First-principles data

Mg2Sc6N in Fm-3m by r²SCAN → calculated band gap E_g 0.00 eV
Heusler TiFe2Ge by HSE → calculated band gap E_g 1.77 eV